{"compound": "YMn3B2", "space_group": "P6/mmm", "method": "DFT-PBE", "site magnetic moment (max.) [Bohr magnetons]": 1.63, "magnetization [T]": 0.82, "magnitude of the spin polarisation P at the Fermi energy [%]": 34, "E(lowest non-FM order) − E(FM) [meV per magnetic atom]": 27}
{"compound": "LiRuF4", "space_group": "P21/c", "method": "DFT (r2SCAN)", "remark": "the magnetic order is undecided", "magnetic moment [μB/atom]": 0.17}
{"compound": "M'-LuTaO4", "space_group": "P2/c", "method": "r2SCANh", "E_form [eV per atom]": -3.55}
{"compound": "BeMgI₄", "space_group": "No. 112", "method": "r2SCAN+rVV10", "E_form [eV per atom]": -0.89}
{"compound": "Li₃CrO₅H", "space_group": "No. 160", "method": "r2SCAN+rVV10", "volume per atom [Å^3/atom]": 12.7}
{"compound": "ZnCoO₅P", "space_group": "No. 15", "method": "r2SCAN+U", "magnetic moment [μB/atom]": 0.00}
{"compound": "Be₂ScGdSi₂", "space_group": "No. 187", "method": "DFT (r2SCAN)", "ρ [g/cc]": 4.64, "energy relative to the most stable decomposition products [meV/atom]": 5, "cohesion energy [eV per atom]": 4.81, "N(E_F) [per eV per atom]": 0.31}
{"compound": "Al₂MgS₄", "space_group": "No. 166", "method": "DFT-PBE", "magnetic moment [μB/atom]": 0.00}
{"compound": "Ta₂VO₁₀As", "space_group": "No. 8", "method": "DFT (r2SCAN)", "magnetic moment [μB/atom]": 0.00}
{"compound": "PbFCl-type CaClF", "method": "hybrid DFT (HSE06)", "calculated band gap E_g [eV]": 7.27}
{"compound": "NiCo2Se2", "space_group": "I4/mmm", "method": "DFT (r2SCAN)", "ρ [g/cc]": 5.49, "cohesion energy [eV per atom]": 3.70, "N(E_F) [per eV per atom]": 0.785}
{"compound": "Mg₃LaP₃", "space_group": "No. 194", "method": "hybrid DFT (HSE06)", "calculated lowest direct bandgap [eV]": 1.93}
{"compound": "Mg5Ag8", "space_group": "I4/m", "method": "DFT (r2SCAN)", "magnetic moment [μB/atom]": 0.00}
{"compound": "LuCrB4", "space_group": "Cmmm", "method": "DFT (r2SCAN)", "volume per atom [Å^3/atom]": 9.4}
{"compound": "RhBaSi", "space_group": "No. 198", "method": "optB86b-vdW", "ρ [g/cc]": 6.17, "N(E_F) [per eV per atom]": 0.859}
{"compound": "Hf₈C₇", "space_group": "No. 164", "system": "spin-unpolarized", "method": "DFT (r2SCAN)", "E_form [eV per atom]": -1.02}